Simulation summary

cubic Re3Ge in Pm-3n
functional: DFT-HSE06
formation energy from the elements: 0.5 eV per atom

orthorhombic Ca2AuP in Cmcm
functional: DFT-PBEsol
formation energy from the elements: -0.8 eV per atom

trigonal MoPb2S4Se2 in P-3m1
functional: r²SCAN+rVV10
formation energy from the elements: -0.2 eV per atom

tetragonal TaPt2Al5 in I4/mmm
functional: HISS
mean density of states in a window of roughly ±0.2 eV centred on EF: 0.270 states/eV per atom

B1 CsF
functional: LDA (VWN)
electron effective mass m*: 0.39 m_e

tetragonal Ti3In in P4/mmm
functional: DFT-r2SCAN
mean density of states in a window of roughly ±0.2 eV centred on EF: 1.282 states/eV per atom

rhombohedral SrCaS2O8 in R-3, +1.6% strain applied along the [0001] axis
functional: MVS
calculated bandgap energy: 7.4 eV

tetragonal K2TeI2Br2 in P42/mnm
functional: DFT-HSE06
average volume per atom: 42 Å3/atom